Calculated properties

- vapor-phase conversion of AlF3 and GeH4 into AlHF2 and GeH3F by exchange of ligands: CCSD(T)//ωB97X-D3(BJ) (remark: not checked against measurements) H(products) − H(reactants) at 298 K 119.1 kJ mol⁻¹
- vapor-phase conversion of VOCl3 and SiH(CH3)3 into VH(O)Cl2 and SiCl(CH3)3 by exchange of ligands: CCSD(T)//ωB97X-D3(BJ) (remark: not checked against measurements) H(products) − H(reactants) at 298 K 18.5 kJ mol⁻¹
- gas-phase CH3OH activation by IrH(PF3)3 through oxidative addition to yield IrH2(CH3O)(PF3)3: PBE0-D3(BJ)//ωB97X-D3(BJ) (remark: the same calculation in ωB97M-V missed its lab check on transition metals' reaction enthalpies; a species has a lower, rearranged form; strong spin-orbit coupling is left out; a species is a high-lying triplet, not what would really form) H(products) − H(reactants) at 298 K 243.4 kJ mol⁻¹
- gas-phase proton-transfer reaction Hf(OH)3I + H2O → Hf(OH)4 + HI: CCSD(T)//ωB97X-D3(BJ) (remark: the same calculation in ωB97M-V missed its lab check on transition metals' reaction enthalpies) H(products) − H(reactants) at 298 K 27.9 kJ mol⁻¹
- gas-phase abstraction reaction of Al(CH3)2Cl with NH2 to give Al(CH2)(CH3)Cl and NH3: CCSD(T)//ωB97X-D3(BJ) H(products) − H(reactants) at 298 K -35.6 kJ mol⁻¹
- gas-phase proton-transfer reaction BCl2F + HF → BClF2 + HCl: ωB97M-V//ωB97X-D3(BJ) H(products) − H(reactants) at 298 K -65.8 kJ mol⁻¹, ΔG_rxn (100 °C, 1 bar) -66.3 kJ mol⁻¹, ΔG_rxn (200 °C, 1 bar) -66.3 kJ mol⁻¹, ΔG_rxn (300 °C, 1 bar) -66.3 kJ mol⁻¹, ΔG_rxn (400 °C, 1 bar) -66.2 kJ mol⁻¹
- gas-phase protolysis Ti(N(CH3)2)2Cl2 + HI → Ti(N(CH3)2)Cl2I + HN(CH3)2: CCSD(T)//ωB97X-D3(BJ) (remark: the same calculation in ωB97M-V missed its lab check on transition metals' reaction enthalpies) H(products) − H(reactants) at 298 K -38.4 kJ mol⁻¹
- gas-phase abstraction reaction of CrO2Cl2 with SiH3 to give CrO2Cl and SiH3Cl: ωB97M-V//ωB97X-D3(BJ) (remark: this method missed its lab check on transition metals' reaction enthalpies) H(products) − H(reactants) at 298 K -200.3 kJ mol⁻¹, ΔG_rxn (100 °C, 1 bar) -208.9 kJ mol⁻¹, ΔG_rxn (200 °C, 1 bar) -210.7 kJ mol⁻¹, ΔG_rxn (300 °C, 1 bar) -212.2 kJ mol⁻¹, ΔG_rxn (400 °C, 1 bar) -213.7 kJ mol⁻¹